Calculated properties

We ran ωB97M-V//ωB97X-D3(BJ) on gaseous NiH(iPr-amd) (name: (N,N'-diisopropylacetamidinato)hydridonickel) (remark: not checked against measurements; a ground state's spin is unsure) and found that its IE_ad is 7.24 eV.
When the reaction O-H* + HfCp(NMe2)3 → O-Hf(C5H5)(NMe2)2* + HNMe2 (first ligand exchange) on hydroxylated monoclinic ZrO2(-111), with 4.5 bridging OH per nm² (1.33 nm² cell) is calculated with transition-state theory on HSE06-D3(BJ)//r²SCAN+rVV10 (remark: r2SCAN+rVV10 missed its lab check on barriers), the log10 of the first-order rate constant in s⁻¹ for barrier crossing from the adsorbed state at 100 °C is 10.2, the log10 of the first-order rate constant in s⁻¹ for barrier crossing from the adsorbed state at 200 °C is 10.8, the log10 of the first-order rate constant in s⁻¹ for barrier crossing from the adsorbed state at 300 °C is 11.2 and the log10 of the first-order rate constant in s⁻¹ for barrier crossing from the adsorbed state at 400 °C is 11.5.